Computed values

crystal, space group, system, theory, remark, result
CdAl4As4Se, R3m, -, r²SCAN+rVV10, -, V/N 23.6 Å^3/atom
NaCa3IrO6, R-3c, (10-10) facet, r²SCAN, -, E_surf 1.19 J m⁻²
Li2SrZn2Ge2, R-3m, -, r²SCAN, -, heat of formation -0.51 eV atom⁻¹
CuCd2GaTe4, I-42m, -, Boltzmann equation in the hybrid HSE06, -, "proportion of lattice thermal conductivity due to interband phonon tunnelling at 300 K (Boltzmann transport, HSE06) 2.22 %; ratio of maximum to minimum directional lattice thermal conductivity at 300 K from the Boltzmann transport equation with HSE06 1.02; lowest principal lattice thermal conductivity (LTC) at 300 K from an HSE06 phonon BTE calculation 4.19 W/(m·K); mean frequency-normalised phonon linewidth at 300 K from HSE06 Boltzmann transport 1.67 %; HSE06 lattice thermal conductivity κ_lat at 300 K, averaged over x, y and z 4.22 W/(m·K)"
MgHgSe2, Pmn2_1, -, a fit to the RPA's screening (on r²SCAN's bands), -, range-separation parameter 1.14 Å⁻¹
Zr5Co4Ni, P4/mmm, -, r²SCAN, -, V/N 16.5 Å^3/atom
La3ZnO, Cmcm, spin-orbit: if heavy, r²SCAN, -, "Allen-Dynes logarithmic average frequency ωln (r2SCAN, any SOC correction included) 8.8 meV; clean-limit λL (r2SCAN, SOC-corrected where applicable) 90 nm; ξ_clean (r²SCAN, incl. spin-orbit coupling correction, if any) 97 nm; r2SCAN pairing gap variation over the Fermi surface, with spin-orbit correction if any 41 %; λ⟨ω²⟩ (r2SCAN, with any SOC correction) 106 meV²"
AgZn2InSe4, I-42m, "temperature: 900, bands: hse06, doping: 19", "Boltzmann transport at a constant relaxation time (r²SCAN's bands fitted to HSE06's, with spin-orbit coupling)", -, thermoelectric power from the band structure alone for 10¹⁹ electrons/cm³ at 900 K -188 μV K⁻¹; transport effective mass at an electron density of 10¹⁹ cm⁻³ and 900 K 0.16 mₑ; Nv*K* for 10¹⁹ electrons/cm³ at T = 900 K 0.8; peak thermoelectric power factor (PF) for electrons at 900 K with a constant relaxation time of 10 fs 6.7 μW/(cm K²); doping-optimised n-type power factor along the most favourable axis at 900 K for a 10 fs scattering time 6.7 μW/(cm K²); n-type power factor anisotropy at 900 K (best-axis peak over worst-axis value at the same doping) 1.0
MgTi4N5, I4/m, -, r²SCAN with the coupling to phonons, -, linear specific heat coefficient at the r2SCAN level 8.88 mJ/(mol K²)
BaW2O6, C2/m, (11-1) facet, r²SCAN, -, valence band maximum below the vacuum level 4.87 eV
LuPaO4, P4/mmm, -, G0W0 with the Bethe-Salpeter equation (from r²SCAN), "estimated for the indirect exciton, with the direct one at 4.84 eV", calculated optical gap E_opt from G_0W_0 plus the Bethe-Salpeter equation 4.62 eV
CaSc2Au3, P4/mmm, -, r²SCAN, -, net magnetization 0.00 μB per atom
B1 ZrN, -, -, r²SCAN, -, minimum plasma energy over polarizations 8.89 eV; ratio of the second-largest to the largest principal plasma energy 1; fraction of incident solar radiation absorbed by a flat surface 10 %; visible light transmission (VLT) at 10 nm film thickness 68 %; Q_LSP (−ε′/ε″) at 633 nm 10.46; optical reflectivity at a wavelength of 633 nm 95 %
V3Ni7, C2/m, -, r²SCAN, -, shear modulus 101 GPa; modulus of elasticity 264 GPa
Rb2InTe2, P21/c, -, r²SCAN+rVV10, -, calculated bandgap 1.64 eV
MgBe2Se3, Cmc2_1, -, "r²SCAN, from the elastic constants", -, vL (polycrystal) 5.44 km s⁻¹; polycrystalline transverse sound velocity 3.03 km s⁻¹; Debye temperature θD calculated from elastic constants 370 K